{"formula": "Sr2IrPdIn4", "sg": "#38", "xc": "DFT (r2SCAN)", "ε_1 at 633 nm": -3.2, "imaginary part of the dielectric function at 633 nm": 13}
{"formula": "HfTiTa2B4", "sg": "#25", "xc": "DFT (r2SCAN)", "ε_1 at 633 nm": 4.1, "imaginary part of the dielectric function at 633 nm": 18}
{"formula": "Sc5Rh2Al4", "sg": "#55", "xc": "DFT (r2SCAN)", "ε_1 at 633 nm": -0.06, "imaginary part of the dielectric function at 633 nm": 19}
{"formula": "YHfRh", "sg": "Pnma", "xc": "DFT (r2SCAN)", "ε_1 at 633 nm": 2.1, "imaginary part of the dielectric function at 633 nm": 18}
{"formula": "MnCo5", "sg": "#189", "xc": "DFT (r2SCAN)", "ε_1 at 633 nm": -8.7, "imaginary part of the dielectric function at 633 nm": 29}
{"formula": "Sc2Pd3Cu4", "sg": "C2/m", "xc": "DFT (r2SCAN)", "ε_1 at 633 nm": 4.9, "imaginary part of the dielectric function at 633 nm": 17}
{"formula": "ScNi2Cu", "sg": "#139", "xc": "DFT (r2SCAN)", "ε_1 at 633 nm": -4.5, "imaginary part of the dielectric function at 633 nm": 23}
{"formula": "Ti6ZnBi", "sg": "#187", "xc": "DFT (r2SCAN)", "ε_1 at 633 nm": -0.75, "imaginary part of the dielectric function at 633 nm": 21}
{"formula": "YRh2Al5", "sg": "#71", "xc": "DFT (r2SCAN)", "ε_1 at 633 nm": -4.2, "imaginary part of the dielectric function at 633 nm": 17}
{"formula": "ordered RhIn0.8Ga0.2", "sg": "#123", "xc": "DFT (r2SCAN)", "ε_1 at 633 nm": 0.81, "imaginary part of the dielectric function at 633 nm": 15}
{"formula": "Er2Ni12As7", "sg": "P-6", "xc": "DFT (r2SCAN)", "ε_1 at 633 nm": 0.11, "imaginary part of the dielectric function at 633 nm": 16}
{"formula": "La6PtGa2", "sg": "#189", "xc": "DFT (r2SCAN)", "ε_1 at 633 nm": -7.2, "imaginary part of the dielectric function at 633 nm": 20}
{"formula": "Sr3Pd4Zn2", "sg": "C2/m", "xc": "DFT (r2SCAN)", "ε_1 at 633 nm": -4.0, "imaginary part of the dielectric function at 633 nm": 8.9}
{"formula": "SrIrAl9", "sg": "#194", "xc": "DFT (r2SCAN)", "ε_1 at 633 nm": -2.7, "imaginary part of the dielectric function at 633 nm": 32}
{"formula": "Sc6As2Te3Se", "sg": "#12", "xc": "DFT (r2SCAN)", "ε_1 at 633 nm": 3.9, "imaginary part of the dielectric function at 633 nm": 6.8}
{"formula": "Zr2CO", "sg": "#15", "xc": "DFT (r2SCAN)", "ε_1 at 633 nm": -11, "imaginary part of the dielectric function at 633 nm": 10}
{"formula": "V10Si6B", "sg": "P-31m", "xc": "DFT (r2SCAN)", "ε_1 at 633 nm": 2.2, "imaginary part of the dielectric function at 633 nm": 22}
{"formula": "BaIn2Sn6", "sg": "#71", "xc": "DFT (r2SCAN)", "ε_1 at 633 nm": -6.2, "imaginary part of the dielectric function at 633 nm": 28}
{"formula": "W2Rh3Ir3", "sg": "Pm", "xc": "DFT (r2SCAN)", "ε_1 at 633 nm": 19, "imaginary part of the dielectric function at 633 nm": 38}
{"formula": "Nb8Sn2Ge", "sg": "C2/m", "xc": "DFT (r2SCAN)", "ε_1 at 633 nm": 5.3, "imaginary part of the dielectric function at 633 nm": 28}
{"formula": "ScMgZnSn", "sg": "#47", "xc": "DFT (r2SCAN)", "ε_1 at 633 nm": 4.2, "imaginary part of the dielectric function at 633 nm": 27}
{"formula": "Th2PtP2", "sg": "P63/mmc", "xc": "DFT (r2SCAN)", "ε_1 at 633 nm": 1.2, "imaginary part of the dielectric function at 633 nm": 12}
{"formula": "RhPtBi2", "sg": "Pm", "xc": "DFT (r2SCAN)", "ε_1 at 633 nm": -8.6, "imaginary part of the dielectric function at 633 nm": 28}
{"formula": "EuZn13", "sg": "#226", "xc": "DFT (r2SCAN)", "ε_1 at 633 nm": -5.0, "imaginary part of the dielectric function at 633 nm": 42}
{"formula": "LaPt2Si", "sg": "#63", "xc": "DFT (r2SCAN)", "ε_1 at 633 nm": -0.08, "imaginary part of the dielectric function at 633 nm": 14}
{"formula": "NaTa2Te4", "sg": "#12", "xc": "r²SCAN+rVV10", "ε_1 at 633 nm": 8.5, "imaginary part of the dielectric function at 633 nm": 7.0}
{"formula": "TiRhSi", "sg": "#11", "xc": "DFT (r2SCAN)", "ε_1 at 633 nm": 2.5, "imaginary part of the dielectric function at 633 nm": 27}
{"formula": "CaPd4Si2", "sg": "#136", "xc": "DFT (r2SCAN)", "ε_1 at 633 nm": -10, "imaginary part of the dielectric function at 633 nm": 17}
{"formula": "RhP2", "sg": "#58", "xc": "DFT (r2SCAN)", "ε_1 at 633 nm": 16, "imaginary part of the dielectric function at 633 nm": 12}
{"formula": "CaCuP", "sg": "#187", "xc": "DFT (r2SCAN)", "ε_1 at 633 nm": 16, "imaginary part of the dielectric function at 633 nm": 6.4}
{"formula": "Ca3Au2Sn", "sg": "#123", "xc": "DFT (r2SCAN)", "ε_1 at 633 nm": -9.3, "imaginary part of the dielectric function at 633 nm": 9.1}
{"formula": "L21 Ni2VAl", "xc": "DFT (r2SCAN)", "ε_1 at 633 nm": 19, "imaginary part of the dielectric function at 633 nm": 14}